a-InGaZnO4 (low density, 5.24 g/cc), O atom (neighbours Ga at 2.01 Å (which has 5 O), Zn at 2.07 Å (5 O), In at 2.16 Å (4 O), In at 2.35 Å (6 O); 2.1 Å from the defect) at an O vacancy (charge +1; the missing O was bonded to 2 In and 1 Ga; nearest metals In at 1.9 Å, In at 2.0 Å, Ga at 2.1 Å, Ga at 2.9 Å and In at 3.5 Å)
functional: LAK on r2SCAN geometries
remark: a learned potential made the glass; this form is never the stable one in HSE06
s-orbital spin population in the atom's PAW sphere: 0.010 electrons
on-site p spin magnetisation within the PAW radius: 0.086 electrons